reaction of adsorbed Al(CH3)3Cl with adsorbed WO2Cl to form adsorbed Al(CH3)2Cl and WO2(CH3)Cl on W(110) by harmonic transition-state theory on r²SCAN+rVV10//rev-vdW-DF2 (remark: the same calculation in rev-vdW-DF2 missed its lab check on barriers; only an estimate, as no saddle converged) => log10 of the backward rate constant in s⁻¹ (300 °C, per site at unit coverages) 6.9